Cr-segregated Mo(001)/TiN(001) coincidence interface, 0.79 nm² of interface per solute atom, surface cell ratio 8:9, relative rotation 45°, residual TiN strain -0.7% / -0.7%
functional: DFT (r2SCAN)
remark: not checked against measurements; an idealized interface, with no sites tried inside the TiN
fracture-surface segregation energy of a solute in Mo, from a bulk substitutional site to the Mo fracture surface, negative if bound: -0.92 eV